Computed values

Task: estimate the harmonic transition-state theory on rev-vdW-DF2 result for the surface reaction CH3CH2CH2_ads → CH3CHCH2_ads + H_ads on single-crystal Cu(111) (remark: this method missed its lab check on barriers).
Answer: log₁₀ of the forward rate constant k_f (s⁻¹) at 200 °C 7.2, log₁₀ of the forward rate constant k_f (s⁻¹) at 300 °C 8.2, log₁₀ of the forward rate constant k_f (s⁻¹) at 400 °C 8.8 and log10 of the reverse rate coefficient in s⁻¹ per surface site at 300 °C, for unit coverages of the reacting species 7.3

Task: estimate the RPBE//rev-vdW-DF2 result for Ru(CH3C(CH)CHC(CH2)CH3)(EtCp) adsorbed on Ru(10-15) (remark: the same calculation in rev-vdW-DF2 missed its lab check).
Answer: ΔE_f (vs. Ru(s), CH4(g), H2(g)) 14.09 eV

Q: What does r²SCAN+rVV10 give for the reaction O-H* + Ru(tmm)(CO)3 → O-Ru(CO)3(tmm·H)* (Ru(tmm)(CO)3 = tricarbonyl(trimethylenemethane)ruthenium) at a full inhibitor layer of (dimethylamino)trimethylsilane (bound by SiMe3(NMe2) + H* → SiC3H9* + C2H7N; 3.9 per nm²), less one molecule per cell, on OH-terminated amorphous Ta2O5 (4.7 OH nm⁻²) (1.27 nm² periodic slab model) (remark: not checked against measurements; one patch of a glass that a learned potential made; the slab has a lower form)?
A: The transition-state energy relative to the separated reactants is 1.36 eV, the E_TS − E_IS, with the adsorbed state as initial state (IS) is 1.85 eV, the TS energy on the inhibited surface relative to that on the uninhibited surface, each at its best site is 1.11 eV and the reaction energy with the products still adsorbed, referenced to the separated reactants is 0.47 eV.

Task: estimate the r²SCAN ΔSCF result for the carbon–tin complex (C_Ge–Sn_Ge) in diamond-cubic germanium [Fd-3m, cubic] (at the measured lattice, charge 0, atom: C with 3 Ge at 2.08 Å and 1 Sn at 2.27 Å, part of the defect) (remark: such values missed their lab check; one k-point can split like atoms by about 0.3 eV).
Answer: ΔE_B(C 1s) relative to C_Ge (q = 0) -0.20 eV, initial-state contribution to the C 1s core-level shift relative to substitutional C on the Ge site in charge state 0 -0.19 eV and final-state screening term in ΔE_B(C 1s) relative to C_Ge(q = 0) -0.01 eV

Q: What does r²SCAN+rVV10 give for a free-standing (10-10) film of 6 cation layers cut from wurtzite (P63mc) AlN (2×1 cell, with 4 H2O taken up on each face per 31 Å² cell) (remark: not checked against measurements)?
A: The eff. coordination no., cation layer 1 from the surface, avg. of both faces is 3.9, the eff. coordination no., cation layer 2 from the surface, avg. of both faces is 4.0 and the eff. coordination no., cation layer 3 from the surface, avg. of both faces is 4.0.

Q: What does r²SCAN-D4//ωB97X-D3(BJ) give for gaseous TiCl2(NH3) (name: amminedichlorotitanium) (remark: the singlet is spin-contaminated, so the true gap is probably about twice this)?
A: The S–T gap E_singlet − E_triplet (without ZPVE) is 0.33 eV.

Task: estimate the r2SCAN result for B at the Σ13 (510)[001] symmetric tilt grain boundary in bcc Mo (one segregated atom for every 0.76 nm² of boundary) (remark: only its sign was checked against measurements).
Answer: change in Griffith work of interfacial separation per solute atom (Rice-Wang, negative if embrittling), solute at the energetically preferred site on either fracture surface 0.80 eV and change in work of separation per unit area (solute at its most stable site on either fracture surface) 0.17 J/m^2

Task: estimate the r²SCAN+rVV10 result for non-polar orthorhombic (Pbcn) HfO2 with Dy on 6.25% of the cation sites and compensating vacancies on 1.56% of the O sites (stress-free, one quasi-random Hf30Dy2O63 cell) (remark: not checked against measurements).
Answer: ΔE vs. Pca2_1 89.5 meV per formula unit

Task: estimate the PBEsol ΔSCF on r²SCAN geometries result for a Ru atom (bonded to 9 Ru at 2.54 to 2.75 Å and 1 Hf at 2.69 Å; in the electrode's outer plane) in a stack of amorphous HfO2 sandwiched between two Ru(0001) electrodes (remark: atoms' shifts narrowly missed their lab check; one small model of the interface; the stack has a lower, rebuilt form).
Answer: Ru 3d XPS binding energy difference (solid vs. Fermi level minus gas-phase RuO4 vs. vacuum level) -15.07 eV, E_B(Ru 3d) − mean E_B(Ru 3d, electrode interior) -0.49 eV, initial-state (IS) term of the Ru 3d core-level shift (CLS) with the mean line inside the electrode set to zero -0.45 eV and final-state component of the Ru 3d CLS (vs. mean line in the electrode interior) -0.04 eV

Q: What does transition-state theory on rev-vdW-DF2//r²SCAN+rVV10 give for the reaction Mo(C6H6)* + H2 → MoH(C6H6·H)* on amorphous Si3N4 with 4.3 NH2 and 4.3 NH per nm², carrying the product of Mo(C6H6)2 → Mo(C6H6)* + C6H6 (cell footprint 1.16 nm², gas pressure set to 10 Pa) (remark: not checked against measurements; a lower path may exist; includes a rearrangement of the surface; its edge-sharing tetrahedra may be unusually reactive; one patch of a glass that a learned potential made; the adsorbed molecule has a nearly broken bond; the precursor's own reaction is doubtful; the slab has a lower form; with estimated vibrations)?
A: The activation energy of the reaction from the adsorbed state, from the local Arrhenius slope at 250 °C is 0.89 eV, the log k (base 10, k in s⁻¹) for the surface reaction from the adsorbed state at 250 °C is 4.1 and the log10 of the site-normalised forward rate (s⁻¹) at 250 °C, reverse step neglected is -6.0.

Task: estimate the r²SCAN on HSE06 geometries result for S on Si's site next to a vacancy of Si in diamond cubic Si [Fd-3m] (charge -1, spin 1/2, about Cs symmetry, nucleus: S with 3 Si at 2.31 Å, part of the defect, 3.76 Å from the atom with the most spin) (remark: sensitive to the k-mesh; rough, as it's sensitive to the k-mesh; the isotropic part lacks core polarization).
Answer: isotropic hyperfine parameter a for ³³S -7.47 MHz and ³³S anisotropic hf interaction constant b (A_parallel = a_iso + 2b) 0.33 MHz

Task: estimate the r²SCAN on HSE06 geometries result for an interstitial boron atom (B_i) in α-quartz silica [P3221, trigonal] (charge +2, spin 1/2, about C1 symmetry, nucleus: O with 2 Si at 1.61 to 1.62 Å, 3.14 Å from the atom with the most spin) (remark: this charge is never the stable one).
Answer: C_Q(¹⁷O) -5.10 MHz and ∫(ρ↑ − ρ↓) dV over the atom's Voronoi cell 0.023 electrons